Task: estimate the PBEsol ΔSCF on r2SCAN+rVV10 geometries result for a surface Hf atom (bonded to 6 O, and to Cl of the adsorbate; 1.1 Å below the adsorbate-free surface's top heavy atom; one of 2 alike) beside intact adsorbed TaCl5 on bare monoclinic-phase HfO<sub>2</sub> (-111) substrate (coverage 0.76 × 10¹⁴ cm⁻²) (remark: its lab check passed, but had no case like this; less sure for a transition metal in a compound).
Answer: Hf 4f7/2 BE shift from the substrate signal 0.09 eV